compound; space group; case; theory; remark; electronic DOS in a window of about ±0.2 eV centered on the Fermi energy [states/eV per atom]; maximum local spin moment [Bohr magnetons]
monoclinic C2CuN2Se2; C2/m; at p = 0.5 GPa; r2SCAN+D3(BJ); doubtful; 0.233; 0.231